Within CCSD(T)//PBE0-D3(BJ), the gas-phase reaction HfCl2(NMe2)2 → HfCl(NMe2)2 + Cl (remark: not checked against measurements) is found to have a bond dissociation enthalpy at 298 K of 525.5 kJ/mol. Within B3LYP-D4/C-PCM, hydrolytic scission of the Si–C bond of Si(OH)3–CH3, a molecular model of low-k organosilicate glass, promoted by ethylenediamine (EDA) in water (associative pathway, 3 additional explicit waters, etchant concentration 1 mol/L) (remark: this method missed its lab check) is found to have a free energy difference at 25 °C between the two points that fix the ωB97M-V barrier (upper minus lower) of 165.0 kJ/mol. Within DFT (PBEsol), Ti substituting for Si at the coincidence interface of C54 TiSi2(001) with Ta-terminated WC-type TaN(0001) (1 antisite per 1.38 nm², 7:19 surface-cell coincidence, twist 4.2°, TaN strain -1.2% and -1.8%, axes set so that a < b < c) (remark: not checked against measurements; an idealized interface, with no sites tried inside the TaN; the antisite atom relaxes over 1 Å off that site) is found to have a minimum segregation energy over all sites, relative to a substitutional site in bulk TiSi2 (negative if bound) of -0.82 eV. Within DFT-LDA, anatase TiO2 co-doped with 1 Ga and 1 Ta on Ti sites per 16 formula units (lowest arrangement found, stress-free, space group Pmm2, the ideal anatase cell's axes a ≤ b, single domain at 0 K and fixed strain) (remark: the same calculation in r2SCAN+rVV10 missed its lab check) is found to have an a-axis relative permittivity between −1 and +1 MV/cm of 48.2, an a-axis polarisation induced by a field of 1 MV/cm of 4.18 μC cm⁻² and an energy storage density at 1 MV/cm along the a axis of 2.09 J/cm³. The reaction NH2* + Hhfac → hfac* + NH3 (Hhfac = hexafluoroacetylacetone (enol)) on a-Si3N4 with 4.3 NH2/nm² and 4.3 NH/nm² (surface cell area 1.16 nm²) was studied in r2SCAN+rVV10 (remark: this method missed its lab check on barriers; a lower path may exist; its edge-sharing tetrahedra may be unusually reactive; one patch of a glass that a learned potential made; the slab has a lower form), where its surface reaction barrier starting from the adsorbed state equals 0.77 eV and its apparent barrier (transition state vs. separated reactants) equals -0.09 eV. Interstitial Re in diamond cubic Si [Fd-3m] (net spin 1 μB at charge 0 and 2 μB at charge -1) was studied in r2SCAN + one-dimensional multiphonon theory with HSE06 coupling (remark: the spin is unsure; such values missed their lab check badly, and real capture can be far faster), where its electron capture cross section by direct multiphonon emission at 300 K for the defect in charge state 0 equals 3.3e-16 cm². Within hybrid DFT (HSE06), Mg-doped wurtzite BeO with Mg on 16.7% of cation sites (zero external stress, random alloy modelled by one Be40Mg8O48 SQS) (remark: not checked against measurements) is found to have a κ⊥ (static, perpendicular to c, fixed strain) of 7.24, an ε∥(0) for E ∥ c at fixed strain of 8.52, an ion-clamped dielectric constant perpendicular to c of 2.91 and an ε∞,∥ of 2.95. fcc-Cu(111)/S/fcc-Cu(111) with an interfacial S areal density of 12 nm⁻² (stack given from the bottom upwards, close-packed rows parallel, two leads in alignment) was studied in DFT (r2SCAN) (remark: an idealized interface), where its net areal charge of the S from Bader (QTAIM) partitioning equals -9.3 e/nm². a single gas-phase pair of neutral Mo and Hf atoms (lowest electronic state identified) was studied in scalar-relativistic r2SCAN, where its energy of the second-lowest electron configuration found relative to the lowest at r = 0.35 Å equals 0.01 eV, its energy of the second-lowest electron configuration found relative to the lowest at r = 0.4 Å equals 0.34 eV, its energy of the second-lowest electron configuration found relative to the lowest at r = 1.5 Å equals 0.65 eV, its energy of the second-lowest electron configuration found relative to the lowest at r = 1.6 Å equals 0.06 eV, its energy of the second-lowest electron configuration found relative to the lowest at r = 1.8 Å equals 0.33 eV and its energy of the second-lowest electron configuration found relative to the lowest at r = 2 Å equals 0.56 eV. A Zn atom (bonded to 4 O; 3.27 Å from the defect) at an O vacancy holding two H (charge +2; as one H on metal and a hydroxyl; the missing O was bonded to 1 Ga and 2 Zn; nearest metals Ga at 1.8 Å, Zn at 1.9 Å, Zn at 2.9 Å, Ga at 3.3 Å and Zn at 3.4 Å) in non-crystalline In–Ga–Zn oxide with [In]:[Ga]:[Zn] = 1:1:4 was studied in HSE06 on r2SCAN geometries (remark: such values missed their lab check; a learned potential made the glass), where its ⁶⁷Zn quadrupolar coupling constant C_Q equals 26.7 MHz. The reaction [C4H11O2Si]* + Ru(tmm)(CO)3 → [C4H11O2Si]Ru(tmm)(CO)2* + CO (Ru(tmm)(CO)3 = tricarbonyl(trimethylenemethane)ruthenium) at a full inhibitor layer of butyltrihydroxysilane (bound by Si(nBu)(OH)3 + H* → SiC4H11O2* + H2O; 2.8 per nm²) on amorphous SiO2 with 4.1 OH per nm² (1.45 nm² cell, gas at 10 Pa) was studied in transition-state theory on HSE06-D3(BJ)//r2SCAN+rVV10 (remark: not checked against measurements; one patch of a glass that a learned potential made; the separated products may be too high; the slab has a lower form; with estimated vibrations), where its kB T² d ln k_des/dT for the gaseous product at 250 °C equals 0.24 eV and its log10 of the first-order rate constant for desorption of the gaseous product in s⁻¹ at 250 °C equals 12.8. Within scalar-relativistic r2SCAN, an isolated pair of neutral Mn and Hg atoms (lowest electronic state found, spin-unrestricted) is found to have a 2M_S at R = 2.8 Å of 5.